HISS gives oxygen vacancy near the Al2O3/GaN(0001) interface (2.7 Å deep in a-Al2O3 on Ga-face GaN (0001), interface 1, 3 Al neighbours) (remark: one site in one model; a metastable level in HSE06; a nearby site is lower; a lower state of another sort isn't counted; the carrier is trapped on other atoms nearby; not converged with the cell's size; the same calculation in HSE06 missed its lab check) a (+1/0) charge transition level above the VBM of GaN of 3.40 eV.

HISS predicts that an O vacancy with added H near the interface of SiO2 on the polar faces of GaN (amorphous SiO2 on GaN(0001) (Ga face), interface no. 1, 0.7 Å from the interface into the SiO2) (remark: one site in one model; includes a wider rearrangement of the stack; the same calculation in HSE06 missed its lab check) has a (+1/-1) charge transition level above the VBM of GaN of 3.09 eV.

TASK predicts that a three-Ga-backed N dangling-bond trap near Si3N4 on polar-face GaN (in the GaN, 1.1 Å away from interface 2 with Si3N4, nitrogen face (000-1)) (remark: one site in one model; the same calculation in HSE06 failed its lab check on Si and SiC) has a (0/-1) charge transition level above the VBM of GaN of 0.84 eV.